DFT results

N₂O on the (110) surface of molybdenum precovered with 10.7 oxygen atoms per nm² (1.12 nm² cell) was studied in rev-vdW-DF2 (remark: the layer rearranges into a higher form than its reference, and a lower one may exist; an adsorbed state may be short-lived; it may split as it lands; the layer has a lower arrangement that the search missed), where its nearest surface Mo distance from adsorbate N equals 2.02 Å, its nearest surface Mo distance from adsorbate O equals 2.02 Å, its N–N bond distance in the adsorbate equals 1.33 Å and its nitrogen–oxygen bond length in the adsorbate equals 1.41 Å.